{"formula": "one Pd atom on free-standing monolayer 1H-MoS₂ with one S vacancy in the top face, under 2% biaxial tensile strain", "xc": "rev-vdW-DF2 on r²SCAN+rVV10 geometries", "remark": "the same calculation in r2SCAN+rVV10 missed its lab check", "Eb at the lowest-energy site, relative to the free atom (positive = bound) [eV]": 4.34, "saddle-point energy for passing through, measured from the free-atom limit [eV]": 0.69, "energy relative to an adatom on the pristine sheet at its deepest site [eV]": -1.87, "energy relative to an adatom on the pristine sheet at the transition state for passing through [eV]": 3.15}
{"formula": "one platinum atom on an unsupported, defect-free monolayer of 1T-HfS₂", "xc": "rev-vdW-DF2 on r²SCAN+rVV10 geometries", "remark": "the same calculation in r2SCAN+rVV10 missed its lab check", "Eb at the lowest-energy site, relative to the free atom (positive = bound) [eV]": 4.61}
{"formula": "copper dialuminide (CuAl₂)", "sg": "I4/mcm", "case": "interstitial O paired with Ti substituting for Al, modelled in a 96-site supercell of the θ phase", "xc": "r²SCAN", "remark": "not checked against measurements; the interaction reaches far, so further shells and periodic images may matter", "binding energy of the lowest-energy configuration found (positive = attractive) [eV]": 0.090}
{"formula": "one Ti atom on free-standing graphene with a four-atom vacancy (one C plus its three nearest neighbours removed) whose 6 rim atoms each carry one H", "xc": "HSE06+rVV10 on r²SCAN+rVV10 geometries", "remark": "the same calculation in r2SCAN+rVV10 missed its lab check", "Eb at the lowest-energy site, relative to the free atom (positive = bound) [eV]": 2.62, "saddle-point energy for passing through, measured from the free-atom limit [eV]": -2.42, "energy relative to an adatom on the pristine sheet at its deepest site [eV]": -1.28, "energy relative to an adatom on the pristine sheet at the transition state for passing through [eV]": -1.07}
{"formula": "one Pb atom on suspended single-layer h-BN with a 21.8° tilt GB made of 5-7 rings, B-B bonded", "xc": "r²SCAN+rVV10", "remark": "this method missed its lab check", "Eb at the lowest-energy site, relative to the free atom (positive = bound) [eV]": 0.67, "saddle-point energy for passing through, measured from the free-atom limit [eV]": 6.71, "energy of the Pb atom at its global minimum site, bulk Pb as reference [eV]": 2.43, "transition-state energy of through-layer migration, bulk lead as reference [eV]": 9.81, "energy relative to an adatom on the pristine sheet at its deepest site [eV]": -0.14, "energy relative to an adatom on the pristine sheet at the transition state for passing through [eV]": 7.23}
{"formula": "one Ru atom on free-standing monolayer 1H-MoS2 with two neighbouring empty S columns", "xc": "rev-vdW-DF2 on r²SCAN+rVV10 geometries", "remark": "the same calculation in r2SCAN+rVV10 missed its lab check", "Eb at the lowest-energy site, relative to the free atom (positive = bound) [eV]": 5.32, "saddle-point energy for passing through, measured from the free-atom limit [eV]": -4.09, "energy relative to an adatom on the pristine sheet at its deepest site [eV]": -2.12, "energy relative to an adatom on the pristine sheet at the transition state for passing through [eV]": -0.90}
{"formula": "Ru", "sg": "P63/mmc", "case": "N-N pair (interstitial N), 96-site supercell, 3.54 Å apart, sharing 1 host neighbour, each N beside 6 Ru", "xc": "RPBE on rescaled r²SCAN geometries", "remark": "not checked against measurements", "pair binding energy (positive when binding is favorable) [eV]": -0.109}
{"formula": "one Ag atom on a free-standing graphene membrane with a H-terminated nanopore made by removing one six-membered ring, with 6 rim atoms bearing one H each", "xc": "HSE06+rVV10 on r²SCAN+rVV10 geometries", "remark": "the same calculation in r2SCAN+rVV10 missed its lab check", "Eb at the lowest-energy site, relative to the free atom (positive = bound) [eV]": 0.29, "saddle-point energy for passing through, measured from the free-atom limit [eV]": 1.27, "energy relative to an adatom on the pristine sheet at its deepest site [eV]": -0.12, "energy relative to an adatom on the pristine sheet at the transition state for passing through [eV]": 1.44}
{"formula": "copper (Cu)", "sg": "Fm3̄m", "case": "interstitial C paired with Zr substituting for Cu, 108-site supercell, pair separation 2.10 Å, 4 common host neighbors, C coordinated by 5 Cu", "xc": "r²SCAN", "remark": "not checked against measurements", "pair binding energy (positive when binding is favorable) [eV]": 0.506}
{"formula": "individual Pd atom on a free-standing 1H-WSe₂ membrane with a defect cut from its upper face by removing one W and three Se atoms bonded to it", "xc": "RPBE on r²SCAN+rVV10 geometries", "remark": "the same calculation in r2SCAN+rVV10 missed its lab check", "Eb at the lowest-energy site, relative to the free atom (positive = bound) [eV]": 3.82, "saddle-point energy for passing through, measured from the free-atom limit [eV]": -3.05, "energy relative to an adatom on the pristine sheet at its deepest site [eV]": -2.65, "energy relative to an adatom on the pristine sheet at the transition state for passing through [eV]": -1.89}
{"formula": "Mn adatom on free-standing graphene with a divacancy", "xc": "RPBE on r²SCAN+rVV10 geometries", "remark": "the same calculation in r2SCAN+rVV10 missed its lab check", "Eb at the lowest-energy site, relative to the free atom (positive = bound) [eV]": 4.03, "saddle-point energy for passing through, measured from the free-atom limit [eV]": -3.71, "energy relative to an adatom on the pristine sheet at its deepest site [eV]": -4.27, "energy relative to an adatom on the pristine sheet at the transition state for passing through [eV]": -3.95}
{"formula": "one Rh atom on suspended single-layer 1H-MoS₂ with two vertically aligned S vacancies, one per face", "xc": "HSE06+rVV10 on r²SCAN+rVV10 geometries", "remark": "the same calculation in r2SCAN+rVV10 missed its lab check", "Eb at the lowest-energy site, relative to the free atom (positive = bound) [eV]": 4.41, "saddle-point energy for passing through, measured from the free-atom limit [eV]": -1.56, "energy relative to an adatom on the pristine sheet at its deepest site [eV]": -1.77, "energy relative to an adatom on the pristine sheet at the transition state for passing through [eV]": 1.08}
{"formula": "one Hf atom on free-standing pristine monolayer 1T-SnS2", "xc": "RPBE on r²SCAN+rVV10 geometries", "remark": "the same calculation in r2SCAN+rVV10 missed its lab check; may not be converged", "Eb at the lowest-energy site, relative to the free atom (positive = bound) [eV]": 8.38, "saddle-point energy for passing through, measured from the free-atom limit [eV]": -4.60}
{"formula": "Mo/1H-WS₂ monolayer with one upper-face S monovacancy (one Mo atom, no substrate)", "xc": "RPBE on r²SCAN+rVV10 geometries", "remark": "the same calculation in r2SCAN+rVV10 missed its lab check", "Eb at the lowest-energy site, relative to the free atom (positive = bound) [eV]": 2.98, "saddle-point energy for passing through, measured from the free-atom limit [eV]": 2.02, "energy relative to an adatom on the pristine sheet at its deepest site [eV]": -2.67, "energy relative to an adatom on the pristine sheet at the transition state for passing through [eV]": 2.33}
{"formula": "one Ir atom on a free-standing trigonal-prismatic (1H) WS₂ monolayer missing two adjacent S atoms from its upper face", "xc": "r²SCAN+rVV10", "remark": "this method missed its lab check", "Eb at the lowest-energy site, relative to the free atom (positive = bound) [eV]": 5.79, "energy of the Ir atom at its global minimum site, bulk Ir as reference [eV]": 1.80, "energy relative to an adatom on the pristine sheet at its deepest site [eV]": -2.98}
{"formula": "free-standing defect-free H-phase WSe₂ monolayer with one Ti adatom, at 6% biaxial tensile strain", "xc": "HSE06+rVV10 on r²SCAN+rVV10 geometries", "remark": "the same calculation in r2SCAN+rVV10 missed its lab check", "Eb at the lowest-energy site, relative to the free atom (positive = bound) [eV]": 5.07}
{"formula": "Na adatom on a free-standing 1T-SnS₂ monolayer containing a single top-layer S vacancy", "xc": "RPBE on r²SCAN+rVV10 geometries", "remark": "the same calculation in r2SCAN+rVV10 missed its lab check", "Eb at the lowest-energy site, relative to the free atom (positive = bound) [eV]": 2.29, "saddle-point energy for passing through, measured from the free-atom limit [eV]": -0.72, "energy relative to an adatom on the pristine sheet at its deepest site [eV]": -0.32, "energy relative to an adatom on the pristine sheet at the transition state for passing through [eV]": 1.26}
{"formula": "one Ir atom on suspended single-layer 1H-MoTe₂ with two vertically aligned Te vacancies, one per face", "xc": "RPBE on r²SCAN+rVV10 geometries", "remark": "the same calculation in r2SCAN+rVV10 missed its lab check", "Eb at the lowest-energy site, relative to the free atom (positive = bound) [eV]": 5.83, "saddle-point energy for passing through, measured from the free-atom limit [eV]": -5.65, "energy relative to an adatom on the pristine sheet at its deepest site [eV]": -3.10, "energy relative to an adatom on the pristine sheet at the transition state for passing through [eV]": -2.93}
{"formula": "one Ag atom on free-standing monolayer 1T-ZrS2 with one S vacancy in the upper face", "xc": "r²SCAN+rVV10", "remark": "this method missed its lab check", "Eb at the lowest-energy site, relative to the free atom (positive = bound) [eV]": 2.92, "saddle-point energy for passing through, measured from the free-atom limit [eV]": -0.04, "energy of the Ag atom at its global minimum site, bulk Ag as reference [eV]": 0.25, "transition-state energy of through-layer migration, bulk silver as reference [eV]": 3.12, "energy relative to an adatom on the pristine sheet at its deepest site [eV]": -1.19, "energy relative to an adatom on the pristine sheet at the transition state for passing through [eV]": 1.68}
{"formula": "one Sr atom on free-standing monolayer 1H-TaS2 with two S vacancies, one in each face and as close as they can be", "xc": "rev-vdW-DF2", "remark": "the same calculation in r2SCAN+rVV10 missed its lab check; a lower state that displaces an atom of the sheet isn't counted", "Eb at the lowest-energy site, relative to the free atom (positive = bound) [eV]": 4.45, "energy of the Sr atom at its global minimum site, bulk Sr as reference [eV]": -2.86, "energy relative to an adatom on the pristine sheet at its deepest site [eV]": 0.30}
{"formula": "one Cr atom on free-standing pristine monolayer 1T-HfS2", "xc": "HSE06+rVV10 on r²SCAN+rVV10 geometries", "remark": "the same calculation in r2SCAN+rVV10 missed its lab check", "Eb at the lowest-energy site, relative to the free atom (positive = bound) [eV]": 2.18}
{"formula": "Ir", "sg": "Fm-3m", "case": "N-N pair (interstitial N), 108-site supercell, 2.21 Å apart, sharing 2 host neighbours, each N beside 4 Ir", "xc": "r²SCAN", "remark": "not checked against measurements; the interaction reaches far, so further shells and periodic images may matter", "pair binding energy (positive when binding is favorable) [eV]": -0.489}
{"formula": "single Sb atom on freestanding pristine monolayer GaSe", "xc": "r²SCAN+rVV10", "remark": "this method missed its lab check", "Eb at the lowest-energy site, relative to the free atom (positive = bound) [eV]": 0.20, "saddle-point energy for passing through, measured from the free-atom limit [eV]": 0.98, "energy of the Sb atom at its global minimum site, bulk Sb as reference [eV]": 2.59, "transition-state energy of through-layer migration, bulk antimony as reference [eV]": 3.77}
{"formula": "single V atom on free-standing graphene with a divacancy whose rim is decorated with one H on each of its 4 atoms", "xc": "HSE06+rVV10 on r²SCAN+rVV10 geometries", "remark": "the same calculation in r2SCAN+rVV10 missed its lab check", "Eb at the lowest-energy site, relative to the free atom (positive = bound) [eV]": 1.70, "saddle-point energy for passing through, measured from the free-atom limit [eV]": -0.96, "energy relative to an adatom on the pristine sheet at its deepest site [eV]": -0.94, "energy relative to an adatom on the pristine sheet at the transition state for passing through [eV]": -0.20}
{"formula": "one Li atom on a free-standing graphene monolayer with a divacancy and 4 substitutional N at its rim", "xc": "r²SCAN+rVV10", "remark": "this method missed its lab check", "Eb at the lowest-energy site, relative to the free atom (positive = bound) [eV]": 5.31, "energy of the Li atom at its global minimum site, bulk Li as reference [eV]": -3.69, "energy relative to an adatom on the pristine sheet at its deepest site [eV]": -3.92}
{"formula": "Sc/1H-WSe₂ monolayer with one upper-face Se monovacancy (one Sc atom, no substrate)", "xc": "HSE06+rVV10 on r²SCAN+rVV10 geometries", "remark": "the same calculation in r2SCAN+rVV10 missed its lab check", "Eb at the lowest-energy site, relative to the free atom (positive = bound) [eV]": 4.77, "saddle-point energy for passing through, measured from the free-atom limit [eV]": -0.51, "energy relative to an adatom on the pristine sheet at its deepest site [eV]": -3.59, "energy relative to an adatom on the pristine sheet at the transition state for passing through [eV]": 0.67}
{"formula": "individual Al atom on a free-standing 1H-WSe₂ membrane with a defect cut from its upper face by removing one W and three Se atoms bonded to it", "xc": "HSE06+rVV10 on r²SCAN+rVV10 geometries", "remark": "the same calculation in r2SCAN+rVV10 missed its lab check", "Eb at the lowest-energy site, relative to the free atom (positive = bound) [eV]": 4.46, "saddle-point energy for passing through, measured from the free-atom limit [eV]": -2.73, "energy relative to an adatom on the pristine sheet at its deepest site [eV]": -3.43, "energy relative to an adatom on the pristine sheet at the transition state for passing through [eV]": -1.70}
{"formula": "one Au atom on free-standing monolayer 1H-MoS2 with two neighbouring empty S columns", "xc": "HSE06+rVV10 on r²SCAN+rVV10 geometries", "remark": "the same calculation in r2SCAN+rVV10 missed its lab check", "Eb at the lowest-energy site, relative to the free atom (positive = bound) [eV]": 3.63, "saddle-point energy for passing through, measured from the free-atom limit [eV]": -1.58, "energy relative to an adatom on the pristine sheet at its deepest site [eV]": -2.83, "energy relative to an adatom on the pristine sheet at the transition state for passing through [eV]": -0.78}
{"formula": "one Au atom on a free-standing pristine MoTe₂ monolayer with the trigonal prismatic 1H structure", "xc": "HSE06+rVV10 on r²SCAN+rVV10 geometries", "remark": "the same calculation in r2SCAN+rVV10 missed its lab check", "Eb at the lowest-energy site, relative to the free atom (positive = bound) [eV]": 1.25, "saddle-point energy for passing through, measured from the free-atom limit [eV]": 0.48}
{"formula": "aluminum (Al)", "sg": "Fm3̄m", "case": "interstitial H paired with Ru substituting for Al, 4.41 Å pair in a 108-site cell, 1 host atom common to both first shells, H–Al coordination number 4", "xc": "PBEsol on rescaled r²SCAN geometries", "remark": "not checked against measurements; takes r2SCAN's k-mesh correction, which is too large for this functional", "pair binding energy (positive when binding is favorable) [eV]": -0.008}
{"formula": "one Cs atom on free-standing monolayer 1H-NbS2 with one S vacancy in the upper face", "xc": "RPBE on rev-vdW-DF2 geometries", "remark": "the same calculation in r2SCAN+rVV10 missed its lab check; a site away from the opening is lower", "Eb at the lowest-energy site, relative to the free atom (positive = bound) [eV]": 3.05, "energy relative to an adatom on the pristine sheet at its deepest site [eV]": 0.26}
{"formula": "one Cu adatom on free-standing monolayer 1H-MoS₂ with a 21.8° pentagon-heptagon tilt boundary containing S-S bonds", "xc": "rev-vdW-DF2 on r²SCAN+rVV10 geometries", "remark": "the same calculation in r2SCAN+rVV10 missed its lab check", "Eb at the lowest-energy site, relative to the free atom (positive = bound) [eV]": 3.16, "saddle-point energy for passing through, measured from the free-atom limit [eV]": -2.88, "energy relative to an adatom on the pristine sheet at its deepest site [eV]": -1.80, "energy relative to an adatom on the pristine sheet at the transition state for passing through [eV]": -1.53}